Computed values

RPBE + Boltzmann transport gives tantalum (Im-3m) (remark: the mean free path is too short for Boltzmann transport to be reliable) a λ_mfp at 295 K, from ρλ/ρe-ph of 3.14 nm and an electronic mean free path at 295 K, weighted by contribution to the current of 3.51 nm.
r²SCAN + Boltzmann transport gives B2 RuGa (Pm-3m) (remark: this method missed its lab check) a λ_mfp at 295 K, from ρλ/ρe-ph of 5.68 nm and an electronic mean free path at 295 K, weighted by contribution to the current of 6.12 nm.
r²SCAN + Boltzmann transport predicts that AuAl (P21/m) (remark: this method missed its lab check) has an electron mean free path at 295 K, as ρλ over the phonon-limited resistivity, xx, along a of 10.6 nm, an electron mean free path at 295 K, as ρλ over the phonon-limited resistivity, yy, along b of 10.2 nm, a zz component of the electron MFP at 295 K from the ρλ product over the phonon-limited resistivity of 12.1 nm, an electron MFP weighted by current contribution, xx component along a, T = 295 K of 11.2 nm, a current-weighted electronic mean free path along b (yy) at T = 295 K of 11.8 nm and a current-weighted electronic mean free path (zz) at T = 295 K of 13.7 nm.
r²SCAN + Boltzmann transport gives D022 Al3Hf (I4/mmm) (tetragonal D0_22-ordered, space group I4/mmm (No. 139)) (remark: this method missed its lab check) a phonon-limited electron mean free path at 295 K along the a axis, calculated as ρλ divided by the phonon-limited resistivity of 16.3 nm, an EMFP at 295 K, ∥ c (ρλ product / phonon-limited resistivity) of 16.2 nm, a current-weighted electron MFP along a at 295 K of 17.5 nm and a current-weighted electron mean free path along the c axis at 295 K of 16.9 nm.
RPBE + Boltzmann transport predicts that Ni5Al3 (Cmmm) (a < b setting) (remark: the same calculation in r2SCAN missed its lab check) has a phonon-limited electron mean free path at 295 K along the a axis, calculated as ρλ divided by the phonon-limited resistivity of 8.79 nm, a λb at 295 K, electron mean free path from (ρλ)_b/ρph,b of 8.57 nm, an EMFP at 295 K, ∥ c (ρλ product / phonon-limited resistivity) of 8.81 nm, a current-weighted electron MFP along a at 295 K of 9.96 nm, a λe along b (current-weighted, T = 295 K) of 9.56 nm and a current-weighted electron mean free path along the c axis at 295 K of 9.66 nm.
PBEsol + Boltzmann transport predicts that antifluorite diiridium phosphide (remark: the same calculation in r2SCAN missed its lab check; the phonons aren't converged; the lattice has imaginary phonons at 295 K in one or more functionals) has a λ_mfp at 295 K, from ρλ/ρe-ph of 21.7 nm and an electronic mean free path at 295 K, weighted by contribution to the current of 22.4 nm.
r²SCAN + Boltzmann transport gives C15 HfMo2 (remark: this method missed its lab check) a λ_mfp at 295 K, from ρλ/ρe-ph of 10.1 nm and an electronic mean free path at 295 K, weighted by contribution to the current of 11.1 nm.
RPBE + Boltzmann transport gives Li2PdIn (F-43m) (remark: the same calculation in r2SCAN missed its lab check) a λ_mfp at 295 K, from ρλ/ρe-ph of 9.91 nm and an electronic mean free path at 295 K, weighted by contribution to the current of 10.5 nm.